Ag3OF (C2/m) by r2SCAN -> calculated band gap 0.00 eV
SbSn₃ (#21) by r2SCAN+rVV10 -> calculated band gap 0.00 eV
Ca₂Pt₆Sb (#12) by r2SCAN -> calculated band gap 0.00 eV
IK₅O₆ (#12) by HSE06 -> calculated band gap 3.55 eV
TlDyS2 (R-3m) by GW (G0W0@r2SCAN) (remark: 4f levels left out) -> calculated band gap 2.56 eV
ramsdellite MnO2 (Pnma) by HSE06 -> calculated band gap 3.04 eV; vs measured: MnO2 (phase not stated): band gap = 0.25 eV
FeI₆Rh (#162) by HSE06 -> calculated band gap 1.58 eV
P₂Rh₂Sr (#154) by HSE06 -> calculated band gap 0.43 eV